DFT results

- W2CoNi [Pmmm], (110) surface, 4.3 Å film: PBE E_vac − EF 4.83 eV
- intermetallic TiW [Cmmm, orthorhombic], (0 1 0) facet, 6.8 Å film: PBE E_vac − EF 4.21 eV
- titanium vanadium oxide (TiVO4) [I-4m2, tetragonal], (1 0 0) facet, 3.8 Å film: PBE E_vac − EF 4.80 eV
- TaNb3 [Fm-3m], (110) surface, 4.6 Å film: LDA E_vac − EF 4.98 eV
- CsSeO4 [I41/amd, tetragonal], (0 0 1) facet, 7.3 Å film: r2SCAN E_vac − EF 7.53 eV
- trigonal barium disilicide [P-3m1, trigonal], (11-20) facet, 8.2 Å film: PBEsol E_vac − EF 2.92 eV
- intermetallic AgAl3 [C2/m, monoclinic], (0 0 1) facet, 4.8 Å film: PBE E_vac − EF 4.01 eV
- L12 PtNi3 [Pm-3m, cubic], (1 1 1) facet, 4.2 Å film: PBEsol E_vac − EF 5.29 eV
- monoclinic Cr3Se4, (0 0 1) facet, 5.7 Å film: PBE E_vac − EF 5.13 eV
- SnHfSe2Te2 [Pm, monoclinic], sheet, 1 layer: LDA (remark: doubtful) E_vac − EF 5.66 eV
- intermetallic TiAg [P4/nmm, tetragonal], (1 0 0) facet, 8.5 Å film: r2SCAN E_vac − EF 3.56 eV
- intermetallic AgRu [P-6m2, hexagonal], (11-20) facet, 5.4 Å film: PBEsol E_vac − EF 4.66 eV
- As2SSe2, P substituting for S (1-fold site) in a sheet, 25% P: rSCAN (remark: doubtful) E_vac − EF 5.13 eV
- indium [R-3m, rhombohedral], (10-11) facet, 14.4 Å film: RPBE E_vac − EF 3.72 eV [lab value: In (tetragonal, In type, I4/mmm): work function 4.08 eV]
- intermetallic NiCuAl [P3m1, trigonal], (11-20) facet, 4.0 Å film: PBE E_vac − EF 4.18 eV
- AlTaCSi [R3m], (11-20) surface, 7.6 Å film: AM05 E_vac − EF 3.85 eV
- W2GeSi3 [Amm2, orthorhombic], (0 1 0) facet, 9.1 Å film: PBEsol E_vac − EF 4.46 eV
- rock-salt cadmium oxide, (0 0 1) facet, 16.7 Å film: PBE+D3(BJ) E_vac − EF 5.03 eV
- TiVSi4 [Amm2], (010) surface, 5.2 Å film: PBE E_vac − EF 4.50 eV
- tungsten digermanide [I4/mmm, tetragonal], (1 0 0) facet, 6.6 Å film: r2SCAN E_vac − EF 4.90 eV
- Li2RhGa [F-43m], (110) surface, 6.3 Å film: PBEsol E_vac − EF 3.73 eV
- nickel disilicide [Fm-3m, cubic], (1 1 1) facet, 6.2 Å film: PBE E_vac − EF 4.58 eV [lab value: NiSi2 (Fm-3m): work function 5.03 eV]
- TaSTe [I-4m2], (001) surface, 15.7 Å film: r2SCAN E_vac − EF 4.79 eV
- Ga3NSb2 [I-4m2, tetragonal], (1 0 0) facet, 3.9 Å film: PBEsol E_vac − EF 4.44 eV